Simulation summary

single Rh-for-Ir substitution 3.5 Å under the terminating Si plane of IrSi(011), unit cell with b < a < c by BEEF-vdW on rescaled rev-vdW-DF2 geometries (remark: the same calculation in rev-vdW-DF2 missed its lab check on pure metals) -> energy to replace one iridium atom with rhodium using the elemental solids as reservoirs -0.32 eV
gas-phase silylation Pt(CH₃)₂(1,5-C8H12) + Si₂Cl₆ → Pt(SiCl₃)(CH₃)(1,5-C8H12) + SiCl₃CH₃, cod: 1,5-cyclooctadiene by ωB97X-D3(BJ) -> R_Pt–C (reacting bond in reactant 1) 2.06 Å, first-reactant Mayer bond order for the Pt–C bond that undergoes reaction 0.93, Hirshfeld charge q_Pt in reactant 1 0.36 e, second-reactant Si-Si bond length for the bond that reacts 2.31 Å, second-reactant Si–Si Mayer bond order for the bond that reacts 0.90, Hirshfeld stockholder charge on the Si atom where the second reactant reacts 0.24 e
Al(CH3)Cl2(a) → AlCl2(a) + CH3(a), RuAl(110), Al/Ru termination by harmonic transition-state theory on rev-vdW-DF2 (remark: this method missed its lab check on barriers) -> log10 of the forward rate constant in s⁻¹ at 200 °C 9.3, log10 of the forward rate constant in s⁻¹ at 300 °C 9.8, log10 of the forward rate constant in s⁻¹ at 400 °C 10.2, log10 of the backward rate constant in site⁻¹ s⁻¹ at 300 °C and unit coverages 10.2, log10 of the reactive sticking coefficient at 300 °C 0.0
(100)-oriented molybdenum with 10.1 × 10¹⁴ sulfur atoms/cm² added to its bare surface, recoil ejection of Mo from the surface, θ = 0° kick along the outward normal to Mo, 11.1 eV, anchored by 9 Mo-Mo and 4 Mo-S bonds, 1.56 Å below the highest atom, 0.79 nm² cell, 0 K, single trajectory by r2SCAN molecular dynamics -> displacement of Mo along the outward surface normal after 12.8 fs 0.59 Å, displacement of Mo along the outward surface normal after 23.74 fs 1.03 Å, displacement of Mo along the outward surface normal after 38.67 fs 1.56 Å, displacement of Mo along the outward surface normal after 52.04 fs 2.01 Å, displacement of Mo along the outward surface normal after 69.43 fs 2.54 Å, displacement of Mo along the outward surface normal after 88.99 fs 3.08 Å
tausonite (strontium titanium trioxide), rhodium substituting for strontium by DD-RSH-CAM -> Rh–O nearest-neighbour bond length for charge +3 1.88 Å, rhodium displacement from the lattice site in the +3 charge state 1.00 Å, Rh–O nearest-neighbour bond length for charge +2 1.88 Å, rhodium displacement from the lattice site in the +2 charge state 1.06 Å, Rh–O nearest-neighbour bond length for charge +1 1.89 Å, rhodium displacement from the lattice site in the +1 charge state 1.05 Å
a free-standing (001) film of 6 cation layers cut from tetragonal (P42/nmc) Hf0.5Zr0.5O2, indexed on a 3.6 × 3.6 × 5.2 Å cell, Hf and Zr in alternate planes, at -1.5% biaxial strain, bare by r2SCAN+rVV10 (remark: not checked against measurements; it may have no barrier to the lower form; only metastable) -> surface energy γ (mean of both faces, relative to the equally strained crystal) 1.68 J/m2, energy with respect to strain-free monoclinic bulk (P21/c) 557.5 meV per cation, energy relative to the most stable structure found for this film 11 meV per cation, unsigned vacuum potential jump ΔV_vac between opposite faces 0.00 eV
amorphous Ga-Zn oxide (Ga:Zn = 1:2), O atom (bonded to 1 Ga and 2 Zn; 2.92 Å from the defect) at an O vacancy holding one H (charge +1; as H on metal; the missing O was bonded to 1 Ga and 2 Zn; nearest metals Ga at 1.8 Å, Zn at 1.9 Å, Zn at 2.6 Å, Zn at 3.4 Å and Ga at 3.4 Å) by DFT (r2SCAN) (remark: such values missed their lab check; a learned potential made the glass) -> ¹⁷O NMR quadrupolar coupling parameter C_Q 5.31 MHz, asymmetry ηQ of the quadrupole coupling tensor 0.42
amorphous InZnO_x (In/Zn = 2/1), In atom (with a share of the trapped electrons; neighbours O at 2.08, 2.22, 2.36 and 2.56 Å; nearest metal Zn at 3.11 Å; 2.16 Å from the defect) at interstitial H (charge -1; as a hydroxyl; nearest metals In at 2.2 Å, In at 2.5 Å, Zn at 2.5 Å, In at 2.9 Å and Zn at 3.2 Å) by HSE06 on r2SCAN geometries (remark: such values missed their lab check, which had only other elements; a learned potential made the glass; it may ionize in a larger cell; metals trap two of the electrons, and in HSE06 such forms are almost never as stable as charge +1) -> ¹¹⁵In C_Q -355 MHz, asymmetry ηQ of the quadrupole coupling tensor 0.41